r2SCAN+rVV10 run on unsupported 6-cation-layer (100) slab cleaved from ferroelectric o-Hf₀.₅Zr₀.₅O₂ (Pca21), P along c, Hf/Zr alternating planes, 1×2, bare, 2×Ga_Hf and 1×V_O per 51 Å² cell, dopants in cation layer 2 from the undoped film's lower-vacuum-level face (remark: not checked against measurements; the doped film is only metastable) finished: ECN_av(Ga) = 3.95, ⟨d_bond⟩ of Ga = 1.858 angstrom, average Bader charge on the gallium atoms = 1.92 e, shortest Ga–Ga distance = 4.79 angstrom, distance from the O vacancy to the nearest Ga atom = 2.61 angstrom, mean change in the vectors of bonds distant from the dopant sites = 0.13 angstrom